With r2SCAN+U, we obtain for the lanthanum gallium chromium oxide La3Ga3Cr2O12 (Ia-3d, #230) a volume of 12.7 Å³/atom. With DFT-r2SCAN, we obtain for the tin oxide Sn23O44 (P2/m, #10) a volume of 12.7 Å³/atom. With r2SCAN+rVV10, we obtain for the lithium copper bismuth antimonide LiCu2Bi7Sb2 (P3m1, #156) a volume of 29.1 Å³/atom. With DFT-PBEsol, we obtain for B4 C1 Zr3 (R-3m, #166) a volume of 10.8 Å³/atom.